DFT results

1. diamond-cubic Ge (Fd-3m), vacancy of Ge next to a vacancy of Ge, at the measured lattice, charge -1, spin 1/2, about Cs symmetry, nucleus: Ge with 4 Ge at 2.45 to 2.50 Å, 2.5 Å from the atom with the most spin, mean of 2 alike, the higher in isotropic coupling's size of 2 such: DD-PBE0 on HSE06 geometries (remark: this charge is never the stable one; may be spin-contaminated; the isotropic part lacks core polarization) isotropic ⁷³Ge hyperfine coupling a -12.8 MHz, axial ⁷³Ge hyperfine coupling b (A∥ = a + 2b) -2.32 MHz
2. zinc blende Si₀.₅Ge₀.₅, P_Ge-V_Si pair, an ordered alloy, charge -1, spin 1, about C3v symmetry, nucleus: Ge with 4 Si at 2.40 to 2.42 Å, 4.12 Å from the atom with the most spin, mean of 6 alike: HSE06 hybrid DFT (remark: the ground state is unsure; the isotropic part lacks core polarization) isotropic ⁷³Ge hyperfine coupling a -4.96 MHz, axial ⁷³Ge hyperfine coupling b (A∥ = a + 2b) -0.94 MHz
3. argutite (GeO₂), point defect Al_Ge, charge 0, spin 1/2, about Cs symmetry, nucleus: Ge with 6 O at 1.83 to 2.02 Å, 2.02 Å from the atom with the most spin: HSE06 hybrid DFT (remark: the isotropic part lacks core polarization) isotropic ⁷³Ge hyperfine coupling a 5.31 MHz, axial ⁷³Ge hyperfine coupling b (A∥ = a + 2b) 0.18 MHz